Calculated properties

Formula & System & Method & Remark & (+2/+1) charge transition level above the VBM of amorphous InGaZn₄O₇ [eV] \\
\hline
near-interfacial O_i defect in an a-Al₂O₃/a-InGaZn₄O₇ stack & 0.1 Å into the amorphous Al2O3 from interface 1, bonded to 2 O at charge +2, bonded to 2 Al + 3 Zn at charge -2 & DFT (r2SCAN) & one site in one model; one charge is only metastable; the glass itself may hold the carrier; its depth differs with its charge; the same calculation in HSE06 missed its lab check & -0.33 \\